{"compound": "HfSiN2O", "space_group": "Cm", "method": "PBE", "theoretical bandgap energy [eV]": 3.14}
{"compound": "CrZrN₂", "space_group": "P4/mmm, No. 123", "method": "PBE", "density of states within about 0.2 eV of the Fermi energy [states/eV per atom]": 0.372, "Fermi velocity averaged over the Fermi surface [10⁵ m/s]": 5.528, "spin polarization ratio near the Fermi energy [%]": 25.36, "highest spin magnetic moment among all atomic sites [Bohr magnetons]": 2.788}
{"compound": "SnPb₂O₃", "space_group": "P2₁/m, No. 11", "method": "rev-vdW-DF2", "length of lattice vector a [Å]": 4.996, "b-axis length [Å]": 3.973, "unit cell dimension c [Å]": 11.88, "volumetric mass density [g/cm^3]": 8.183, "average nearest-neighbor distance ⟨d_NN⟩ [Å]": 2.265, "conventional unit cell angle β [deg]": 90.69}
{"compound": "MgLa2O4", "space_group": "I4/mmm", "method": "PBEsol", "hole effective mass (harmonic mean over directions) [m_0]": 1.749}